Computed values

Q: What does PET-OMat-S (machine-learned potential) give for the (110) surface of ScTiCo2 (P4/mmm) (4.2 Å film)?
A: The γ_surf is 1.53 J m-2.

Task: estimate the PET-MAD-S 1.6 (machine-learned potential) result for K4CdBi2(11-20) (R-3m, No. 166) (12.2 Å slab).
Answer: γ_surf 0.27 J m-2

Q: What does PET-OMat-S (machine-learned potential) give for Zr2Zn3(1 0 0) (Fdd2, No. 43) (6.9 Å slab)?
A: The γ_surf is 1.48 J m-2.

Task: estimate the HSE06 result for Ta2NiSi2(0 0 1) (C2/m, No. 12) (8.0 Å slab) (remark: doubtful: it includes the strain energy of another functional's geometry).
Answer: γ_surf 2.70 J m-2

Task: estimate the r2SCAN result for the (110) surface of IrRh4In5 (P4/mmm) (8.8 Å film).
Answer: γ_surf 1.35 J m-2

Q: What does HISS+SOC give for NaSr3Sb2H(0 1 0) (Immm, No. 71) (12.2 Å slab) (remark: doubtful: it includes the strain energy of another functional's geometry)?
A: The γ_surf is 0.69 J m-2.

Task: estimate the r2SCAN result for the (10-11) surface of Sc6ReO12 (R-3) (11.7 Å film).
Answer: γ_surf 1.47 J m-2

Q: What does PBEsol give for the (10-11) surface of Pd2NiGe4 (R-3m) (9.9 Å film)?
A: The γ_surf is 0.93 J m-2.